First-principles data

Compound, Symmetry, System, Functional, Remark, Formation enthalpy [eV]
Zr3Pd5, "P4/mmm, no. 123", "V_Zr^0 center (14-fold site), supercell of 32 atoms, under zirconium-rich conditions", MACE-MPA-0 (machine-learned potential), -, 2.72
MgB2C2, Pnnm, "neutral B vacancy, 60-atom cell, from the pure elements", LDA, doubtful: it includes the strain energy of another functional's geometry, 4.86